DFT results

When AlAuPd (P-1, #2) is calculated with r²SCAN, the density of states at the Fermi energy is 0.27 per eV per atom. We ran r²SCAN on Zn3AgCa (I4mm, #107) and found that its average atomic basin volume of calcium from Bader analysis is 14.7 Å^3, its average atomic basin volume of silver from Bader analysis is 25.6 Å^3 and its average atomic basin volume of zinc from Bader analysis is 18.9 Å^3. We ran r2SCAN+rVV10 on Bi2AuSe (R-3m, #166) and found that its NN Au–Bi separation is 2.90 Å and its NN Bi–Se separation is 3.06 Å. We ran r²SCAN on Mn4CrTa (F-43m, #216) and found that its C_abs/V of a small sphere in water (400–700 nm) is 11 μm²/μm³ and its C_abs/V of a small sphere in water (700–1350 nm) is 3.4 μm²/μm³.